HSE06 ΔSCF on r2SCAN geometries gives the point defect Bi$_{B}$ in cubic BAs [F$\bar{4}$3m] (charge 0, atom: As with 3 B at 2.02 to 2.04 Å and 1 Bi at 2.59 Å, 2.6 Å from the defect) (remark: such values missed their lab check; one k-point can split like atoms by about 0.3 eV) an As 3d core-electron binding energy shift (ΔCEBE) relative to the pristine lattice of -0.63 eV.
PBEsol ΔSCF on r2SCAN geometries predicts that the point defect Ir$_{i}$ in zinc blende GaAs (charge -1, atom: As with 4 Ga at 2.41 to 2.79 Å and 1 Ir at 2.48 Å, 2.5 Å from the defect) (remark: such values missed their lab check; one k-point can split like atoms by about 0.3 eV) has an As 3d core-electron binding energy shift (ΔCEBE) relative to the pristine lattice of -0.40 eV.
r2SCAN ΔSCF gives S on As's site in zinc-blende AlAs [F-43m] (charge +1, atom: As with 4 Al at 2.44 to 2.48 Å, 4.0 Å from the defect) (remark: such values missed their lab check; one k-point can split like atoms by about 0.3 eV) an As 3d core-electron binding energy shift (ΔCEBE) relative to the pristine lattice of 0.37 eV, an initial-state contribution to the As 3d core-level shift relative to the perfect crystal of 0.36 eV and a final-state contribution to the As 3d core-level shift relative to the perfect crystal of 0.01 eV.
PBEsol ΔSCF on HSE06 geometries predicts that an As atom (bonded to 1 Al at 2.33 Å and 2 Ga at 2.38 to 2.41 Å; 3.8 Å from the defect's centre; 1.1 Å into the GaAs from the interface) at an As dangling bond (backed by two Ga) (charge -1; 0.5 Å into the GaAs from the interface) in a stack of Al$_2$O$_3$/As-terminated GaAs(001) (remark: atoms' shifts narrowly missed their lab check; one small model of the interface) has a ΔBE(As 3d) vs. the interior average of defect-free GaAs of -0.91 eV, an initial-state contribution to the As 3d core-level shift relative to the mean line position inside defect-free GaAs of -1.05 eV and a total As 3d BE shift minus its initial-state part (ref. mean line inside defect-free GaAs) of 0.14 eV.